a free-standing brookite TiO$_2$ nanosheet with (100) faces and 6 cation layers (indexed in a 9.2 × 5.4 × 5.1 Å basis, double-sided H$_2$O adsorption, 1 per side per 28 Å² cell) was studied in r²SCAN+rVV10 (remark: this method missed its lab check), where its surface energy (mean of both faces, relative to the crystal and free H2O at 0 K) equals 0.52 J/m2 and its energy change from the bare film (per H2O taken up, negative if favorable) equals -1.482 eV.

the reaction Ni(dmap)2* → Ni(CH3N(CH2)CH2CH(CH3)O)(dmap)* + H* on Ni-terminated δ-Ni2Si(100) (axes b < a < c) (dmap: 1-dimethylamino-2-propoxide) was studied in RPBE//rev-vdW-DF2 (remark: this method puts whole depositions too far uphill), where its reaction energy (each species adsorbed separately) equals 0.04 eV.

Within PBEsol ΔSCF on r²SCAN+rVV10 geometries, a surface O atom (bonded to Si, and to Hf of the adsorbate; 0.4 Å below the adsorbate-free surface's top heavy atom) beside the adsorbed product of the step O-Hf(NEtMe)3* + O3 → O-Hf(NEtMe)2(NMeCHMe-OOOH)* (earlier: Hf(NEtMe)4 binds at O-H and loses NEtMe as HNEtMe) on hydroxylated α-cristobalite SiO$_2$(101) (single silanols, 4.9 OH/nm²) (θ = 0.61 nm⁻²) (remark: its lab check passed, but had no case like this; the product may have lower forms) is found to have a core-level O 1s binding energy (from the vacuum level of the adsorbate-free surface, calibrated to one measured line) of 536.39 eV and a core-level O 1s binding-energy shift (relative to the substrate's own line) of -1.55 eV.

Within RPBE//r²SCAN+rVV10, the reaction Zn(CH3)2(g) → ZnCH3* + CH3* (dissociative adsorption; ZnCH3 goes to the As atom and CH3 to the Ga atom) at two bonded surface atoms (bare Ga and bare As) on clean (110) face of GaAs (1.35 nm² surface cell) (remark: not checked against measurements) is found to have an adsorption energy before reaction (negative if bound) of 0.38 eV and a reaction energy (from the separated reactants to the product) of -0.33 eV.

Within r²SCAN+rVV10, the reaction AsH3(g) → AsH2* + H* (dissociative adsorption; AsH2 goes to the Ge atom and H to the Si atom) at the two atoms of one dimer (bare Si and bare Ge) on clean 2×1 surface of pseudomorphic Si$_{0.5}$Ge$_{0.5}$(001) with the Si in-plane lattice parameter (in-plane strain −2.0%) (2.36 nm² surface cell) (remark: one random arrangement of the alloy) is found to have a zero-point correction to the transition-state energy (relative to the separated reactants) of -0.05 eV and a zero-point correction to the reaction energy (from the separated reactants to the product) of 0.06 eV.

Within scalar-relativistic r²SCAN, a pair of neutral He and Tc atoms in vacuum (most stable electronic state found) is found to have a highest occupied orbital energy (1.3 Å apart) of -3.64 eV, a highest occupied orbital energy (1.4 Å apart) of -3.48 eV, a highest occupied orbital energy (1.5 Å apart) of -3.35 eV, a highest occupied orbital energy (1.6 Å apart) of -3.69 eV, a highest occupied orbital energy (1.8 Å apart) of -3.35 eV and a highest occupied orbital energy (2 Å apart) of -3.53 eV.

Within transition-state theory on ωB97M-V//r²SCAN+rVV10, the reaction N-H* + Mo(NtBu)2(NMe2)2 → N-Mo(NtBu)2(NMe2)* + HNMe2 (Mo(NtBu)2(NMe2)2 = bis(tert-butylimido)bis(dimethylamido)molybdenum) on amorphous Si$_3$N$_4$ surface with 4.3 NH$_2$ nm⁻² and 4.3 NH nm⁻² (lateral cell area 2.33 nm², under 10 Pa of gas) (remark: r2SCAN+rVV10 missed its lab check on sticking probabilities; its edge-sharing tetrahedra may be unusually reactive; one patch of a glass that a learned potential made; the slab has a lower form) is found to have a Arrhenius activation energy of the reaction from the adsorbed state (250 °C) of 0.73 eV, a log10 of the rate constant of the reaction from the adsorbed state in s⁻¹ (250 °C) of 2.9, a log10 of the reverse rate constant in s⁻¹ (250 °C) of 11.0 and a log10 of the reaction probability per collision (250 °C) of -5.4.

Within ωB97X-D3(BJ), the reactant complex of the gas-phase reaction HfCpCl3 + cyclo[NHSiH2NHSiH2] → Hf(NHSiH2NHSiH2(cyclo[CHCHCHCHCH]))Cl3 (singlet; second reactant: a molecular model of a silazane ring of two Si; surface modeled: silicon nitride) is found to have a Hf-C distance (bond that the reaction breaks) of 2.46 Å, a Hf-C Mayer bond order (bond that the reaction breaks) of 1.88, a Si-N distance (bond that the reaction breaks) of 1.79 Å, a Si-N Mayer bond order (bond that the reaction breaks) of 0.88, a Hf-N distance (bond that the reaction forms) of 2.32 Å and a Hf-N Mayer bond order (bond that the reaction forms) of 0.45.

Rh_4 cluster on the clean TiC(100) surface (adsorbed without reacting with the surface) was studied in r²SCAN+rVV10 (remark: this method missed its lab check; rests on an intact structure that is metastable against reacting with the surface), where its energy of the heaped or upright form less the flat-lying form equals 1.33 eV.

Within r²SCAN+rVV10, the reaction Si-H* + Hf(NMe2)4 → Si-Hf(NMe2)3* + HNMe2 (Hf(NMe2)4 = tetrakis(dimethylamido)hafnium) at a full inhibitor layer of butylphosphonic acid (bound by BuPO3H2 + H* → PC4H10O3* + H2; 5.1 per nm²) on Si(100)-2×1:H, with a single H on every dimer atom (1.18 nm² supercell) (remark: not checked against measurements; a surface atom is drawn up, over an unknown barrier; from a constrained structure, not a true saddle; its electronic state is in doubt; other bonds change too) is found to have a transition-state energy (relative to the separated reactants) of 5.83 eV and an activation barrier (from the adsorbed state) of 6.57 eV.

Within optB88-vdW//rev-vdW-DF2, the elementary step CH$_3$C(C)C(CH$_2$)CH$_2$* + * → CH$_2$CCH$_2$* + CH$_3$CC* on Al-terminated RuAl(100) (remark: not checked against measurements) is found to have a reaction energy (each species adsorbed separately) of 0.45 eV.

Within r²SCAN+rVV10, an F atom (in C4HF5, which has no bond to the surface; bonded to C; F-C 1.34 Å) of reacted hexafluorobutadiene (split into C4HF5 (with H from the slab, with no bond to the surface) and HF (with H from the slab, with no bond to the surface)) on TiN(111), with a full layer of O in the places of the next N, and H on one O in three (coverage 1.08 per nm²) (remark: an idealized termination; other products may be lower) is found to have a height above the adsorbate-free surface's top heavy atom of 4.5 Å.